DFT results

Task: estimate the r²SCAN result for the (110) facet of ordered Hf0.25Ti0.75N in Cmmm (terminated by half a plane of HfTi over 2 N).
Answer: specific surface energy 3.0 J/m2

Task: estimate the r²SCAN result for the (10-1) facet of double perovskite strontium yttrium ruthenate (terminated by O over O and O).
Answer: specific surface energy 1.3 J/m2

Task: estimate the r²SCAN result for the (111) facet of Cr3RhN in Pm-3m (terminated by half a plane of N over Cr3Rh).
Answer: specific surface energy 2.2 J/m2

Task: estimate the r²SCAN result for the (001) surface of LaRu2Si2 in I4/mmm (ending in half a plane of La over Si).
Answer: specific surface energy 1.4 J/m2

Task: estimate the r²SCAN result for the (121) facet of Sr3MgGe2 in Ibam (terminated by Sr over Sr and SrMg).
Answer: specific surface energy 0.5 J/m2

Q: What does r²SCAN give for the (01-12) facet of LiCa3OsO6 in R-3c (terminated by half a plane of LiCa over O)?
A: The specific surface energy is 1.2 J/m2.

Task: estimate the r²SCAN result for the (100) surface of Hf7ZrO16 in P-1 (ending in 2 O over 2 O and HfZrO2).
Answer: specific surface energy 1.7 J/m2

Q: What does r2SCAN+rVV10 give for the (102) surface of C16H12NiO12 in P-1 (ending in H over half a plane of H, O, O and CO2)?
A: The specific surface energy is 0.2 J/m2.

Q: What does r²SCAN give for the (01-15) facet of Fe2Co2Ge in R-3m (terminated by Fe2Co2Ge over Fe2Co2Ge)?
A: The specific surface energy is 2.0 J/m2.

Task: estimate the r²SCAN result for the (100) facet of Np(P2S6)2 in I4_1/a (terminated by PS over S).
Answer: specific surface energy 0.1 J/m2

Q: What does r²SCAN give for the (001) facet of BaTi2As2O in P4/mmm (terminated by half a plane of Ba over As)?
A: The specific surface energy is 0.6 J/m2.

Task: estimate the r2SCAN+rVV10 result for the (10-1) facet of C12H12Dy2N2O16 in P-1 (terminated by H (out of HO) over H (out of DyH), half a plane of O, H, O, half a plane of O, Dy (out of DyH), 2 C, O (out of HO) and H).
Answer: specific surface energy 0.7 J/m2